At the HSE06 on r²SCAN geometries level, an O atom (bonded to 2 Ga and 1 Zn; 2.96 Å from the defect) at interstitial H (charge -1; as H on metal; nearest metals Zn at 1.7 Å, Ga at 1.7 Å, Zn at 2.7 Å, Ga at 3.2 Å and Ga at 3.2 Å) in amorphous InGaZnO4 (a-InGaZnO4) (remark: such values missed their lab check; a learned potential made the glass; usually not the lowest form at this charge) shows a ¹⁷O NMR quadrupolar coupling parameter C_Q of 6.14 MHz.
At the RPBE//rev-vdW-DF2 level, the surface reaction CHNH2* → CNH2* + H* on the Al-terminated γ-TiAl(110) surface shows an activation energy from the adsorbed reactant of 0.37 eV.
According to rev-vdW-DF2//r²SCAN+rVV10, the reaction [C4H10N]* + Hf(NMe2)4 → NMe2* + [C4H10N]Hf(NMe2)3 (Hf(NMe2)4 = tetrakis(dimethylamido)hafnium) at a full inhibitor layer of butylamine (bound by BuNH2 → C4H10N* + ½ H2; 6.1 per nm²) on bare copper(111) (A = 1.48 nm² per cell) (remark: not checked against measurements; a surface atom is drawn up, over an unknown barrier; an inhibitor lifts off the surface, over an unknown barrier; includes a rearrangement of the surface; the top may be a constrained point on the way into the layer) has an energy of the transition state with respect to the separated reactants of 2.52 eV.
At the LAK on r²SCAN geometries level, an O atom (bonded to 1 In, 1 Ga and 1 Zn; 3.67 Å from the defect) at an O vacancy holding one H (charge +1; as H on metal; the missing O was bonded to 1 In, 1 Ga and 1 Zn; nearest metals Ga at 1.7 Å, Zn at 2.1 Å, In at 2.1 Å, In at 3.6 Å and In at 3.8 Å) in In-Ga-Zn oxide (amorphous, 2:1:1 metal atomic ratio) (remark: such values missed their lab check; a learned potential made the glass) shows a ¹⁷O NMR quadrupolar coupling parameter C_Q of 3.73 MHz.
According to rev-vdW-DF2, isolated O_ad on θ-TaN(0001) (clean, Ta termination) has a nearest-neighbor Ta distance at the lowest-energy site of 2.07 Å, a vertical distance above the outermost atom of the clean surface, at the minimum-energy site of 1.20 Å, a Bader charge at the most stable site of -1.20 e and an unsigned Hirshfeld spin moment of the adatom in its ground-state adsorption site of 0.00 μ_B.
At the ωB97M-V//ωB97X-D3(BJ) level, the gas-phase dissociation TiMeF⁻ → TiMe⁻ + F (remark: not checked against measurements) shows an E_diss at 0 K of 6.37 eV.
At the HISS level, an N dangling bond (backed by two Si) near the interface of Si3N4 on Si(001) (1.6 Å into the amorphous Si3N4 from interface 1, total charge +1, reaction: N-H + H in a bond of the channel → bare N + H2) (remark: one path at one site in one model; the atom ends bonded to another, not bare; not checked against measurements) shows an energy of the transition state relative to the final state of 1.36 eV and a reaction energy, ΔE of 1.40 eV.
At the r2SCAN level, the Al vacancy on Al/Sc-terminated L12 Al3Sc(100) (ideal cut, lowest-energy termination) (remark: not checked against measurements; uses lower magnetic states in which it wasn't relaxed) shows a HTST prefactor of 110 THz and an absolute value of the imaginary phonon frequency of the saddle-point configuration of 3.6 THz.